{"compound": "Li2AcAlTe2SeS", "space_group": "Cm, #8", "method": "HSE", "remark": "doubtful: it includes the strain energy of another functional's geometry", "enthalpy of mixing ΔH_mix from the Cm end members Li2AcAlSe3S and Li2AcAlTe3S [meV/atom]": 7.159}
{"compound": "Li2AcAlTeSe2S", "space_group": "P1, #1", "method": "HSE", "remark": "doubtful: it includes the strain energy of another functional's geometry", "enthalpy of mixing ΔH_mix from the Cm end members Li2AcAlSe3S and Li2AcAlTe3S [meV/atom]": 9.132}